Computed values

FePd2Cu(110) slab (P4/mmm, no. 123), 7.7 Å film; DFT (r2SCAN); mean nearest-neighbour distance: 2.568 Å; distance between the top and bottom atomic planes of the slab: 5.897 Å; shortest interatomic distance: 2.523 Å
HfCo2Al5(100) slab (I4/mmm, no. 139), 3.9 Å film; DFT (r2SCAN); mean nearest-neighbour distance: 2.439 Å; distance between the top and bottom atomic planes of the slab: 2.105 Å; shortest interatomic distance: 2.336 Å
V2S (P4/nmm), sheet, 1 layer; r²SCAN+D3(BJ); mean nearest-neighbour distance: 2.414 Å; z_max − z_min of the atomic positions: 6.341 Å; cell parameter a: 3.062 Å
Ag2CdGeSe3Te(010) slab (Cm, no. 8), 4.2 Å film; hybrid DFT (HSE06); mean nearest-neighbour distance: 2.411 Å; distance between the top and bottom atomic planes of the slab: 4.140 Å; shortest interatomic distance: 2.259 Å
ScTlGeBr6 (P312), (11-20) surface, 14.0 Å film; hybrid DFT (HSE06); mean nearest-neighbour distance: 2.658 Å; distance between the top and bottom atomic planes of the slab: 13.52 Å; shortest interatomic distance: 2.477 Å
NiVO4 (C2/c), (110) surface, 9.0 Å film; DFT (r2SCAN); mean nearest-neighbour distance: 1.721 Å; distance between the top and bottom atomic planes of the slab: 6.774 Å; shortest interatomic distance: 1.645 Å
Ti4AlSiC2(11-20) slab (P-6m2, no. 187), 7.6 Å film; DFT (r2SCAN); mean nearest-neighbour distance: 2.195 Å; distance between the top and bottom atomic planes of the slab: 6.006 Å; shortest interatomic distance: 1.982 Å
Pd2Au6Al(110) slab (C2/m, no. 12), 11.6 Å film; DFT (PBEsol); mean nearest-neighbour distance: 2.626 Å; distance between the top and bottom atomic planes of the slab: 10.69 Å; shortest interatomic distance: 2.377 Å
ordered Mg0.5Zn0.5S(010) slab (Pmc21, no. 26), 6.8 Å film; hybrid DFT (HSE06); mean nearest-neighbour distance: 2.340 Å; distance between the top and bottom atomic planes of the slab: 4.877 Å; shortest interatomic distance: 2.319 Å
Sr2Ga2Al (C2/m), (010) surface, 9.2 Å film; DFT (PBEsol); mean nearest-neighbour distance: 2.866 Å; distance between the top and bottom atomic planes of the slab: 7.133 Å; shortest interatomic distance: 2.488 Å
PbCdSTe(11-20) slab (R3m, no. 160), 8.4 Å film; DFT (r2SCAN); mean nearest-neighbour distance: 2.656 Å; distance between the top and bottom atomic planes of the slab: 7.668 Å; shortest interatomic distance: 2.542 Å
Mg3PdZn(001) slab (C2/m, no. 12), 11.3 Å film; DFT (r2SCAN); mean nearest-neighbour distance: 2.630 Å; distance between the top and bottom atomic planes of the slab: 9.432 Å; shortest interatomic distance: 2.550 Å
Sc5HfN4, thin film exposing the (100) face, about 13 Å thick (on the ordered crystal's own axes), with Al for the outermost Sc; DFT (PBEsol); mean nearest-neighbour distance: 2.112 Å; z_max − z_min of the atomic positions: 11.09 Å; nearest-neighbour distance from a substitution site to the rest of the slab: 1.998 Å
B8 AlP(11-20) slab, 10.7 Å film; DFT (r2SCAN); mean nearest-neighbour distance: 2.431 Å; distance between the top and bottom atomic planes of the slab: 9.632 Å; shortest interatomic distance: 2.378 Å
TlAuI6(110) slab (C2/m, no. 12), 12.9 Å film; DFT (r2SCAN); mean nearest-neighbour distance: 2.830 Å; distance between the top and bottom atomic planes of the slab: 12.58 Å; shortest interatomic distance: 2.571 Å
YbAu2Si2(100) slab (I4/mmm, no. 139), 4.3 Å film; DFT (r2SCAN); mean nearest-neighbour distance: 2.573 Å; distance between the top and bottom atomic planes of the slab: 2.252 Å; shortest interatomic distance: 2.427 Å
Hf5C4N (Immm), (010) surface, 9.2 Å film; DFT (r2SCAN); mean nearest-neighbour distance: 2.242 Å; distance between the top and bottom atomic planes of the slab: 6.954 Å; shortest interatomic distance: 2.171 Å
SrMgZn (P4/nmm), (001) surface, 8.0 Å film; DFT (r2SCAN); mean nearest-neighbour distance: 3.042 Å; distance between the top and bottom atomic planes of the slab: 5.477 Å; shortest interatomic distance: 2.861 Å
Ta3IrRh2(101) slab (P4/mmm, no. 123), 8.3 Å film; DFT (r2SCAN); mean nearest-neighbour distance: 2.679 Å; distance between the top and bottom atomic planes of the slab: 7.118 Å; shortest interatomic distance: 2.623 Å
BaVNiAs2(100) slab (I-4m2, no. 119), 7.9 Å film; DFT (PBEsol); mean nearest-neighbour distance: 2.527 Å; distance between the top and bottom atomic planes of the slab: 6.386 Å; shortest interatomic distance: 2.293 Å
ordered SnSe0.75S1.25, two-dimensional (2D) nanosheet; DFT (r2SCAN); mean nearest-neighbour distance: 2.612 Å; z_max − z_min of the atomic positions: 3.230 Å; cell parameter a: 7.466 Å; b-axis length: 12.92 Å; mean S–neighbor distance (3 nearest neighbors): 2.589 Å; mean Se–neighbor distance (3 nearest neighbors): 2.694 Å
CrCo2 (Cmcm), (010) surface, 12.8 Å film; DFT (r2SCAN) (remark: doubtful); mean nearest-neighbour distance: 2.427 Å; distance between the top and bottom atomic planes of the slab: 11.62 Å; shortest interatomic distance: 2.420 Å
LaScAgGa (F-43m), (110) surface, 5.1 Å film; DFT (r2SCAN); mean nearest-neighbour distance: 2.874 Å; distance between the top and bottom atomic planes of the slab: 3.587 Å; shortest interatomic distance: 2.765 Å
Hf2AgZn2 (P4/mbm), (101) surface, 10.2 Å film; DFT (r2SCAN); mean nearest-neighbour distance: 2.634 Å; distance between the top and bottom atomic planes of the slab: 9.495 Å; shortest interatomic distance: 2.466 Å